Calculated properties

When a Ga monovacancy complexed with a substitutional S impurity at the N site in wurtzite gallium(III) nitride (space group No. 186) (charge 0, spin 1, about C1 symmetry, nucleus: Ga with 4 N at 1.93 to 1.96 Å, 1.93 Å from the atom with the most spin, the higher in isotropic coupling's size of 2 such) is calculated with PBEsol on HSE06 geometries, the ⁶⁹Ga quadrupolar coupling constant C_Q is 9.30 MHz and the N↑ − N↓ in the atom's Voronoi cell is -0.003 electrons.